Simulation summary

orthorhombic Cu2Bi2HfO4SeS (Cmcm, orthorhombic) was studied in SCAN0 (remark: doubtful: it includes the strain energy of another functional's geometry), where its enthalpy of mixing ΔH_mix from the I4/mmm end members Cu2Bi2HfO4Se2 and Cu2Bi2HfO4S2 equals 3.107 meV per atom.